Computed values

| Crystal | Case | Theory | Remark | Result |
|---|---|---|---|---|
| t-HfO2 (110) slab in vacuum (P42/nmc, 2 cation layers) | indexed using lattice constants 3.6 × 3.6 × 5.2 Å, uncoated, symmetry-restricted variable-cell relaxation in plane, as-cut area basis | r²SCAN+rVV10 | not checked against measurements; the film left that phase as it relaxed, and what it became depends on the search; the k-mesh can miss a band edge | ionization energy averaged over both surfaces 6.02 eV; electron affinity E_vac − EC (avg. of both sides) 3.53 eV; theoretical band gap (counting any surface states) 2.5 eV |
| a free-standing (-101) film of 8 cation layers cut from monoclinic (P21/c) Hf0.5Zr0.5O2 | Hf and Zr in alternate planes, at +3% biaxial strain, bare | HSE06 on r²SCAN+rVV10 geometries | this method missed its lab check; the k-mesh can miss a band edge | IE from the bulk valence band edge (two-face mean) 7.19 eV |